| formula | space group | case | method | remark | Arrhenius activation energy at 300 °C of the net-transport (not tracer) diffusivity of Ni (along c) [eV] | log10 of the net-transport (not tracer) diffusivity of Ni in cm²/s at 100 °C (along c) | log10 of the net-transport (not tracer) diffusivity of Ni in cm²/s at 300 °C (along c) | log10 of the net-transport (not tracer) diffusivity of Ni in cm²/s at 400 °C (along c) |
|---|---|---|---|---|---|---|---|---|
| Ni2Si (dinickel silicide) | Pnma | 0.2 at.% Ni-rich | PBEsol + transition-state theory with r²SCAN vibrations | the same calculation in r2SCAN missed its lab check on diffusion in compounds; a lower path may exist | 2.32 | -32.5 | -21.6 | -18.5 |